Calculated properties

Q: What does PBEsol give for AgCuIn₂S₄ in No. 121 (+1.12% shear strain between [001] and [110])?
A: The E_strained − E_unstrained is 0.253 meV/atom and the shear stress σs is 0.326 GPa.

Q: What does PBEsol give for silicon-III (+3.6% uniaxial strain along [001], other dimensions held)?
A: The E_strained − E_unstrained is 12.68 meV/atom and the longitudinal stress in uniaxial tension (+) or compression (−) is 6.136 GPa.

Q: What does LDA give for calcium nitride chloride (Ca₂NCl) in No. 166 (+1.5% shear strain between [1-100] and [11-20])?
A: The E_strained − E_unstrained is 0.649 meV/atom and the shear stress σs is 0.773 GPa.

Task: estimate the PET-OMAD-S (machine-learned potential) result for Y₂NbVO₈ in No. 119 (-0.5% biaxial strain in the (110) plane).
Answer: E_strained − E_unstrained 0.386 meV/atom and ⟨σ∥⟩ (tension positive) -0.898 GPa

Task: estimate the PBEsol result for BaSr₂Ti₃O₉ in No. 164 (+0.8% uniaxial strain along [11-20]).
Answer: E_strained − E_unstrained 0.620 meV/atom and longitudinal stress in uniaxial tension (+) or compression (−) 2.287 GPa

Task: estimate the r2SCAN result for LaNiO₃ in No. 74 (-4.5% biaxial strain in the (001) plane) (remark: doubtful).
Answer: E_strained − E_unstrained 49.90 meV/atom

Q: What does PBEsol give for WPd3Cu2 in P4/mmm (-2% biaxial strain in the (001) plane) (remark: doubtful)?
A: The E_strained − E_unstrained is 8.061 meV/atom.

Task: estimate the SevenNet-l3i5 (machine-learned potential) result for Sc₃Y₂Ga₂N₇ in No. 160 (-1.2% biaxial strain in the (0001) plane).
Answer: E_strained − E_unstrained 4.082 meV/atom and ⟨σ∥⟩ (tension positive) -4.594 GPa

Task: estimate the MACE-MPA-0 (machine-learned potential) result for Rh₂CoPtAl₄ in No. 166 (+1% biaxial strain in the (0001) plane).
Answer: E_strained − E_unstrained 2.928 meV/atom and ⟨σ∥⟩ (tension positive) 3.458 GPa

Q: What does MACE-MPA-0 (machine-learned potential) give for W in Im-3m (-1.5% uniaxial strain along [110], other dimensions held)?
A: The E_strained − E_unstrained is 6.675 meV/atom and the longitudinal stress in uniaxial tension (+) or compression (−) is -9.129 GPa.

Q: What does PET-OMat-S (machine-learned potential) give for NiFe3O6 in Cmmm (-3% uniaxial strain along [001])?
A: The E_strained − E_unstrained is 6.729 meV/atom and the longitudinal stress in uniaxial tension (+) or compression (−) is -6.737 GPa.

Task: estimate the GFN1-xTB (tight binding) result for Ga2Al3P5 in Cm (-1.5% uniaxial strain along [100]).
Answer: E_strained − E_unstrained 1.757 meV/atom and longitudinal stress in uniaxial tension (+) or compression (−) -1.757 GPa

Q: What does PET-MAD-S 1.6 (machine-learned potential) give for MgAl2O4 in Cmcm (+3.6% biaxial strain in the (001) plane)?
A: The E_strained − E_unstrained is 28.53 meV/atom and the ⟨σ∥⟩ (tension positive) is 13.91 GPa.

Q: What does PBEsol give for BiSbO₂Se in No. 65 (-2.25% biaxial strain in the (001) plane, other dimensions held)?
A: The E_strained − E_unstrained is 12.89 meV/atom and the ⟨σ∥⟩ (tension positive) is -5.456 GPa.

Task: estimate the r2SCAN result for Cd₂Hg₂S₃Se in No. 6 (-2.25% biaxial strain in the (010) plane).
Answer: E_strained − E_unstrained 6.993 meV/atom and ⟨σ∥⟩ (tension positive) -1.769 GPa

Task: estimate the r2SCAN result for α-silicon nitride in No. 159 (+3.6% shear strain between [0001] and [11-20]).
Answer: E_strained − E_unstrained 5.837 meV/atom and shear stress σs 4.979 GPa

Task: estimate the r2SCAN result for InGaSSe in No. 31 (+2% biaxial strain in the (001) plane, other dimensions held).
Answer: E_strained − E_unstrained 3.118 meV/atom and ⟨σ∥⟩ (tension positive) 1.108 GPa

Task: estimate the PET-OMat-S (machine-learned potential) result for Sr₂Cu₂Al in No. 166 (+1.2% biaxial strain in the (0001) plane).
Answer: E_strained − E_unstrained 2.890 meV/atom and ⟨σ∥⟩ (tension positive) 1.203 GPa

Task: estimate the PBEsol result for Fe5Al3 in Im-3m (-1% biaxial strain in the (001) plane).
Answer: E_strained − E_unstrained 2.257 meV/atom and ⟨σ∥⟩ (tension positive) -3.195 GPa

Q: What does PBEsol give for Ga₄P₂AsSb in No. 156 (+3% biaxial strain in the (0001) plane)?
A: The E_strained − E_unstrained is 18.70 meV/atom and the ⟨σ∥⟩ (tension positive) is 4.278 GPa.

Q: What does GFN1-xTB (tight binding) give for nevskite (bismuth monoselenide) (-1.5% uniaxial strain along [1-100])?
A: The E_strained − E_unstrained is 0.967 meV/atom and the longitudinal stress in uniaxial tension (+) or compression (−) is -0.765 GPa.

Task: estimate the r²SCAN-L result for Hg₂Be₂SeTe₃ in No. 156 (+2.4% biaxial strain in the (10-10) plane, other dimensions held).
Answer: E_strained − E_unstrained 10.83 meV/atom and ⟨σ∥⟩ (tension positive) 2.546 GPa

Q: What does PET-MAD-S 1.6 (machine-learned potential) give for SrFeN2 in Cmce (+0.75% biaxial strain in the (100) plane)?
A: The E_strained − E_unstrained is 1.200 meV/atom and the ⟨σ∥⟩ (tension positive) is 1.784 GPa.

Q: What does rigid-ion Morse (force field) give for ZrTiO4 in P21 (+3.38% shear strain between [010] and [001]) (remark: doubtful)?
A: The E_strained − E_unstrained is 4.734 meV/atom and the shear stress σs is 4.181 GPa.